DFT results

Within DFT-r2SCAN, WCo2Ni2Si7 (R3m) is found to have a formation enthalpy of -0.31 eV atom⁻¹. Within DFT-PBE, monoclinic SnHf3Se3S5 (No. 8) (remark: doubtful: it includes the strain energy of another functional's geometry) is found to have a formation enthalpy of -1.18 eV atom⁻¹. Within DFT-r2SCAN, a 2D sheet of GaAl5Se6 (remark: doubtful: it includes the strain energy of another functional's geometry) is found to have a formation enthalpy of -0.81 eV atom⁻¹. A 2D sheet of Ta2PdS3Se3 was studied in MACE-MPA-0 (machine-learned potential), where its formation enthalpy equals -0.78 eV atom⁻¹. Within DFT-PBEsol, trigonal NbTaCN (No. 156) is found to have a formation enthalpy of -0.97 eV atom⁻¹. Cu5Al (P2/m) was studied in DFT-PBE, where its formation enthalpy equals -0.09 eV atom⁻¹. Within DFT-PBEsol, a 2D sheet of Ta2PdTe3Se3 (remark: doubtful: it includes the strain energy of another functional's geometry) is found to have a formation enthalpy of -0.48 eV atom⁻¹. rhombohedral ordered LiTa0.5Nb0.5O3 (No. 146) was studied in DFT-PBE (remark: doubtful: it includes the strain energy of another functional's geometry), where its formation enthalpy equals -2.63 eV atom⁻¹. Experiment gives HfSiO4 (hafnon (zircon structure), I41/amd) a formation enthalpy of -3.5422 eV/atom (298 K, drop solution calorimetry). Within revPBE, HfSiO4 (Cmmm) (remark: doubtful: it includes the strain energy of another functional's geometry) is found to have a formation enthalpy of -2.73 eV atom⁻¹. rhombohedral ordered Cd0.25Zn0.75O (No. 160) was studied in LAK (remark: doubtful: it includes the strain energy of another functional's geometry), where its formation enthalpy equals -1.64 eV atom⁻¹. Within r2SCAN+D3(BJ), Sn2SSe2Te (Pm) is found to have a formation enthalpy of -0.38 eV atom⁻¹. Within DFT-PBEsol, monoclinic Sc3InYN5 (No. 8) is found to have a formation enthalpy of -1.56 eV atom⁻¹.